{"compound": "formation of the SiCl3⁻ product ion from gas-phase SiCl3(NSi2H6)⁻ by NSi2H6 loss", "method": "ωB97M-V//ωB97X-D3(BJ)", "remark": "not checked against measurements", "dissociation energy at 0 K [eV]": 2.48}
{"compound": "wurtzite GaN", "space_group": "P6_3mc", "system": "vacancy-F pair (Va_Ga–F_i), most stable configuration of each charge state", "method": "hybrid DFT (HSE06)", "remark": "not checked against measurements", "relaxation volume (charge -1, Fermi level at the valence band top) [Å³]": 7.7, "relaxation volume (charge -1, Fermi level at the conduction band bottom) [Å³]": 1.6, "slope of the formation energy with tensile biaxial strain in the (001) plane (charge -1, Fermi level at the valence band top) [meV/%]": -119, "slope of the formation energy with tensile strain under uniaxial stress along [100] (charge -1, Fermi level at the valence band top, minimum over orientations) [meV/%]": -67, "slope of the formation energy with tensile strain under uniaxial stress along [100] (charge -1, Fermi level at the valence band top, maximum over orientations) [meV/%]": -19}
{"compound": "gas-phase dissociation BMe(OtBu)⁻ → BMe + OtBu⁻", "method": "ωB97M-V//ωB97X-D3(BJ)", "remark": "not checked against measurements", "dissociation energy at 0 K [eV]": 2.99}
{"compound": "tetragonal (P42/nmc) Hf0.5Zr0.5O2 with La on 12.5% of the cation sites and compensating vacancies on 3.12% of the O sites", "system": "clamped to the polar phase's (001) plane at 0% biaxial strain, in its own lowest orientation, one quasi-random Hf14Zr14La4O62 cell", "method": "r²SCAN+rVV10", "remark": "not checked against measurements; the tetragonal cell is distorted, and is tetragonal only on average", "mean optical permittivity": 4.83}
{"compound": "tetragonal BaPtSi3", "space_group": "I4mm", "system": "r2SCAN-relaxed structure", "method": "hybrid DFT (HSE06)", "mean Fermi velocity [×10⁵ m/s]": 8.12}
{"compound": "wurtzite-structure AlN containing 16.7 at.% zinc and 16.7 at.% titanium relative to total cations", "system": "relaxed lattice parameters and positions (zero stress), one Al32Zn8Ti8N48 SQS, no configurational averaging", "method": "hybrid DFT (HSE06)", "longitudinal sound speed along c at open circuit [km/s]": 9.08}
{"compound": "one K atom on free-standing monolayer 1H-MoS2 with two neighbouring S vacancies in the upper face", "system": "where it lands from below", "method": "r²SCAN+rVV10", "Bader charge of K [e]": 0.90, "Hirshfeld moment of K [μB]": 0.00, "net spin moment [μB]": 1, "shortest K-S distance [Å]": 3.08}
{"compound": "orthorhombic TaPd2", "space_group": "Immm", "system": "r²SCAN geometry, a < b < c setting", "method": "r²SCAN + SOC + Boltzmann transport with a constant relaxation time", "remark": "the same calculation in r2SCAN missed its lab check on Hall coefficients for a constant mean free path; the mean Hall coefficient's sign depends on the scattering that is assumed; so anisotropic that a polycrystal's value can lie far from the mean", "ordinary weak-field Hall coefficient at 295 K (negative if electron-like) (field along a) [×10⁻¹⁰ m³/C]": 0.648, "ordinary weak-field Hall coefficient at 295 K (negative if electron-like) (field along b) [×10⁻¹⁰ m³/C]": -0.713, "ordinary weak-field Hall coefficient at 295 K (negative if electron-like) (field along c) [×10⁻¹⁰ m³/C]": 0.863, "ordinary weak-field Hall coefficient at 295 K (negative if electron-like) (averaged over directions) [×10⁻¹⁰ m³/C]": 0.266}
{"compound": "the reaction NCCHO* → HCO* + CN* on Cu(111)", "method": "RPBE//rev-vdW-DF2", "energy of the transition state relative to the gas-phase reactant [eV]": 1.11}
{"compound": "(2,4-dimethylpentadienyl)(ethylcyclopentadienyl)ruthenium adsorbed on amorphous SiO2 with 2.1 OSiMe3 and 2.1 OH per nm²", "system": "non-dissociative adsorption, θ = 0.69 nm⁻²", "method": "r²SCAN+rVV10", "remark": "not checked against measurements; distant slab atoms move, so it may depend on the cell's size; one small patch, and a learned potential made the glass; the surface is metastable, as it has a lower form", "adsorption energy (negative if bound) [eV]": -0.86}
{"compound": "In-Ga-Zn oxide (amorphous, 2:1:2 metal atomic ratio)", "system": "O atom (bonded to 3 Zn at 1.90 to 1.94 Å), quenched, defect-free, sample ID 3", "method": "DFT (r2SCAN)", "remark": "such values missed their lab check; a learned potential made the glass", "quadrupole coupling C_Q of ¹⁷O [MHz]": 2.92, "field-gradient asymmetry η": 0.18}
{"compound": "alpha-Ge", "system": "substitutional Rh impurity, M_tot = 0 μ_B at q = +1, M_tot = 1 μ_B at q = 0", "method": "HISS", "remark": "such values missed their lab check", "relaxation energy (charge +1, from the geometry of charge 0) [eV]": 0.15, "Huang Rhys factor (charge +1, from the geometry of charge 0)": 13, "effective phonon energy (charge +1, along the +1/0 configuration coordinate) [meV]": 12, "relaxation energy (charge 0, from the geometry of charge +1) [eV]": 0.13, "Huang Rhys factor (charge 0, from the geometry of charge +1)": 11, "effective phonon energy (charge 0, along the +1/0 configuration coordinate) [meV]": 11}